ScHfCuGa [No. 216] was studied in PBEsol, where its density of states within about 0.2 eV of the Fermi energy equals 0.986 states/eV per atom, its average band velocity magnitude at E_F equals 1.977 10⁵ m/s, its DOS spin polarization near E_F equals -4.88 %, its Voigt–Reuss–Hill shear modulus equals 44.65 GPa, its VRH Young's modulus equals 118.6 GPa and its elastic modulus C11 equals 146.2 GPa.
Within LDA, a (110) film of Ca2Sn2AsP (about 12 Å thick, with Sr for the outermost Ca) is found to have a density of states within about 0.2 eV of the Fermi energy of 0.291 states/eV per atom.
Pd4CuAl3 [No. 123] was studied in HSE06 (remark: doubtful), where its density of states within about 0.2 eV of the Fermi energy equals 0.270 states/eV per atom.
Within r2SCAN+SOC, TaPt5 [No. 12] is found to have a density of states within about 0.2 eV of the Fermi energy of 0.581 states/eV per atom.
A slab cut parallel to the (10-10) plane of Y6GaAs2 (about 14 Å thick, orientation given in the ordered crystal's axes, with scandium in place of the outermost yttrium) was studied in SG4, where its density of states within about 0.2 eV of the Fermi energy equals 1.265 states/eV per atom.
The (111) surface of Nb [Fd-3m] (11.0 Å film) was studied in vdW-DF2, where its density of states within about 0.2 eV of the Fermi energy equals 0.942 states/eV per atom.
The (110) surface of LaAgZn2 [Fm-3m] (9.7 Å film) was studied in PBEsol, where its density of states within about 0.2 eV of the Fermi energy equals 0.819 states/eV per atom.
Within HSE06, the (10-10) Hf3PdNi2Al3 surface [No. 189] (18.0 Å thick) is found to have a density of states within about 0.2 eV of the Fermi energy of 0.345 states/eV per atom.
the (100) VPd2NiGe2 surface [No. 11] (6.2 Å thick) was studied in r²SCAN, where its density of states within about 0.2 eV of the Fermi energy equals 0.715 states/eV per atom.
Within r2SCAN+rVV10, the (100) ScIrGa surface [No. 62] (12.6 Å thick) is found to have a density of states within about 0.2 eV of the Fermi energy of 0.601 states/eV per atom.
the (110) Rh3Cu7 surface [No. 12] (14.1 Å thick) was studied in HSE06, where its density of states within about 0.2 eV of the Fermi energy equals 0.462 states/eV per atom.
Within HSE06, the (001) Nb2Mo surface [No. 139] (19.4 Å thick) is found to have a density of states within about 0.2 eV of the Fermi energy of 0.678 states/eV per atom.
Within optPBE-vdW, the (100) Hf2IrSi2 surface [No. 127] (12.4 Å thick) is found to have a density of states within about 0.2 eV of the Fermi energy of 0.352 states/eV per atom.
the (100) LaPtInGa2 surface [No. 129] (8.8 Å thick) was studied in optB86b-vdW, where its density of states within about 0.2 eV of the Fermi energy equals 0.628 states/eV per atom.
Within HSE06, the (100) surface of GdAu2Si2 [I4/mmm] (4.2 Å film) is found to have a density of states within about 0.2 eV of the Fermi energy of 0.210 states/eV per atom, a DOS spin polarization near E_F of 1.72 % and a highest spin magnetic moment among all atomic sites of 7.125 μ_B.
Within r2SCAN-L, In2Se (indium(I) selenide) [No. 194] is found to have a density of states within about 0.2 eV of the Fermi energy of 0.309 states/eV per atom.